Simulation summary

Task: estimate the DFT-r2SCAN result for Al4AuLa2Pt3 in P-4m2, no. 115.
Answer: ρ × λ (worst axis) 26.8 ×10⁻¹⁶ Ω m²

Task: estimate the r²SCAN+rVV10 result for AgKSe in P4/nmm, no. 129.
Answer: density-of-states mass of conduction electrons 0.19 m_0, effective DOS Nc (T = 300 K) 2.1e+18 per cm³, spacing of the two lowest CBs 2.06 eV, effective mass of holes 0.89 m_0, hole density-of-states effective mass 3.3 m_0 and effective valence band density of states (300 K) 1.5e+20 per cm³